Calculated properties

Calculations on a neutral I vacancy (1-fold site) in H2Pb3O3I2 (P-1) (40-atom cell, from the pure elements) with DFT-HSE06 (remark: doubtful: it includes the strain energy of another functional's geometry) yield a formation energy of 2.66 eV. With PET-MAD-S 1.6+D3(BJ) (machine-learned potential), we obtain for In3Ga3S2Te4 (Cm) a volume of 30.6 Å³ per atom. Calculations on MgZnGeSiAs4 (I-4) with MACE-MPA-0+D3(BJ) (machine-learned potential) yield an elastic constant C44 of 36.05 GPa, a highest zone-centre vibration of the computed cell of 372.2 cm⁻¹, an energy of mixing from Zn2GeSiAs4 and Mg2GeSiAs4 in the I-4 structure of 15.36 meV/atom, a Poisson's ratio (Hill average) of 0.348, a longitudinal speed of sound in a polycrystal of 4.785 km/s and a transverse speed of sound in a polycrystal of 2.309 km/s. Calculations on copper on the palladium site in TiPd (P4/mmm) (1 in 16) with SevenNet-0 (machine-learned potential) yield a substitution energy of 0.90 eV. Calculations on a (100)-oriented surface of La<sub>2</sub>Rh<sub>2</sub>Au (P4/mbm) (11.1 Å film) with r²SCAN+D3(BJ) yield a surface energy of 1.43 J/m². Calculations on tin on the aluminum site (15-fold site) in Fe<sub>3</sub>Al<sub>2</sub>Si<sub>3</sub> (P-1) (1 in 8) with DFT-r2SCAN (remark: doubtful) yield a net spin moment of the cell of 1 μB and a largest spin moment on one atom of 0.994 μB. Calculations on Al<sub>2</sub>C (P-3m1) with DFT-HSE06 yield a density of states within about 0.4 eV of the Fermi level of 0.120 states/eV per atom. Calculations on a (11-20)-oriented surface of beta-SrCN<sub>2</sub> (3.9 Å film) with DFT-HSE06 yield an ionization energy of 5.58 eV. Calculations on bromine on the tellurium site (next to 4 Cd) in MgCd<sub>5</sub>S<sub>4</sub>Te<sub>2</sub> (P3m1) (1 in 8) with DFT-PBEsol yield a substitution energy of -0.21 eV. With DFT-r2SCAN, we obtain for indium on the aluminum site (3-fold site) in IrAl<sub>3</sub> (P6<sub>3</sub>/mmc) (4.17% In) a density of states within about 0.4 eV of the Fermi level of 0.186 states/eV per atom. With DFT-HSE06, we obtain for the (100) surface of RhCo (I41/amd) (3.6 Å film) a computed band gap of 0.00 eV. Calculations on hafnium on the yttrium site (site 1 of 2) in YSi<sub>3</sub> (I4/mmm) (25% Hf) with DFT-r2SCAN yield a lattice constant a of 7.225 Å, a lattice constant c of 10.48 Å, a mean distance from the doped site to its 12 nearest neighbours of 2.910 Å and a change in volume per atom of -3.243 %. With MS0, we obtain for Sc3PdGa5 (P31m) a density of states within about 0.4 eV of the Fermi level of 0.268 states/eV per atom. Calculations on a (11-20)-oriented surface of Hf<sub>3</sub>N (R-3c) (11.0 Å film) with r²SCAN+SOC yield a work function of 3.33 eV. With SOGGA, we obtain for the (100) surface of MnB (Cmcm) (7.3 Å film) a density of states within about 0.2 eV of the Fermi level of 0.779 states/eV per atom, a spin polarisation near the Fermi level of -22.06 % and a largest spin moment on one atom of 3.103 μB. Calculations on a (001) surface slab of VCuAl (about 8 Å thick) with HISS yield a computed band gap of 0.00 eV.